When a free-standing (001) film of 10 cation layers cut from rutile (P42/mnm) TiO2 (2×2 cell, with 2 × (O replaced by 2 F) on each face per 84 Å² cell) is calculated with r2SCAN+rVV10 (remark: not checked against measurements), the tensile surface stress along the 9.17 Å in-plane lattice vector (compression negative) is -0.55 N/m, the surface stress ⊥ 9.17 Å cell edge (+ tensile, − compressive) is -0.55 N/m and the absolute in-plane shear surface stress parallel to the 9.17 Å cell edge is 0.04 N/m.